1. cobalt arsenide Co₃As (Cmcm): r²SCAN resistivity–mean free path product along the worst axis 26.3 ×10⁻¹⁶ Ω m², current spin polarization 73 %
2. intermetallic Ba₂Ag₅Zn₄ (C2/m): r²SCAN resistivity–mean free path product along the worst axis 34.5 ×10⁻¹⁶ Ω m²
3. intermetallic Ni₂Pt (Cmcm): r²SCAN resistivity–mean free path product along the worst axis 8.31 ×10⁻¹⁶ Ω m², current spin polarization 33 %
4. yttrium iridium silicide Y₂IrSi (P2₁/m): r²SCAN resistivity–mean free path product along the worst axis 30.4 ×10⁻¹⁶ Ω m²
5. CaBi₂TeO₈ (Cmmm): r²SCAN resistivity–mean free path product along the worst axis 211 ×10⁻¹⁶ Ω m²
6. YFe2Al (Pmma): r²SCAN resistivity–mean free path product along the worst axis 27.5 ×10⁻¹⁶ Ω m², current spin polarization 61 %
7. intermetallic Ni₂Rh₃Cu (C2/c): r²SCAN resistivity–mean free path product along the worst axis 13.0 ×10⁻¹⁶ Ω m², current spin polarization 1 %
8. La2AgC (Cmcm): r²SCAN resistivity–mean free path product along the worst axis 55.1 ×10⁻¹⁶ Ω m²
9. Hf₈C₅N₃ (R3̄m): r²SCAN resistivity–mean free path product along the worst axis 13.3 ×10⁻¹⁶ Ω m²
10. indium tin antimonide InSnSb (P3m1): r2SCAN+rVV10 resistivity–mean free path product along the worst axis 15.3 ×10⁻¹⁶ Ω m²
11. intermetallic Hf₆AuAl₂ (P6̄2m): r²SCAN resistivity–mean free path product along the worst axis 54.4 ×10⁻¹⁶ Ω m²
12. MgGa3Al2 (Cmmm): r²SCAN resistivity–mean free path product along the worst axis 7.55 ×10⁻¹⁶ Ω m²
13. intermetallic Y₂MgAg₂ (P4/mbm): r²SCAN resistivity–mean free path product along the worst axis 14.8 ×10⁻¹⁶ Ω m²
14. Mn6Ga2N (P4/mmm): r²SCAN resistivity–mean free path product along the worst axis 15.1 ×10⁻¹⁶ Ω m², current spin polarization -4 %
15. intermetallic BaPdIn₄ (Cmcm): r²SCAN resistivity–mean free path product along the worst axis 27.9 ×10⁻¹⁶ Ω m²
16. Sc2Co2Ge (Immm): r²SCAN resistivity–mean free path product along the worst axis 57.5 ×10⁻¹⁶ Ω m², current spin polarization 34 %
17. gold indium antimonide Au₃InSb₂ (I4/mmm): r²SCAN resistivity–mean free path product along the worst axis 34.2 ×10⁻¹⁶ Ω m²
18. Sc3Sn (I4/mmm): r²SCAN resistivity–mean free path product along the worst axis 25.8 ×10⁻¹⁶ Ω m², current spin polarization 55 %
19. intermetallic BaIn₂Ga₂ (I4/mmm): r²SCAN resistivity–mean free path product along the worst axis 32.2 ×10⁻¹⁶ Ω m²
20. Pd6Ag5S (Immm): r²SCAN resistivity–mean free path product along the worst axis 24.4 ×10⁻¹⁶ Ω m²
21. europium cadmium antimonide EuCd₂Sb₂ (P3̄m1): r2SCAN+rVV10 resistivity–mean free path product along the worst axis 473 ×10⁻¹⁶ Ω m², current spin polarization 43 %
22. Cu₃GeF₈ (C222): r2SCAN+U resistivity–mean free path product along the worst axis 555 ×10⁻¹⁶ Ω m², current spin polarization -100 %
23. intermetallic CoNi₂Cu (Pmmm): r²SCAN resistivity–mean free path product along the worst axis 8.08 ×10⁻¹⁶ Ω m², current spin polarization 53 %
24. Mn₅Fe₅Si₂C₂ (Cmcm): r²SCAN resistivity–mean free path product along the worst axis 29.0 ×10⁻¹⁶ Ω m², current spin polarization 54 %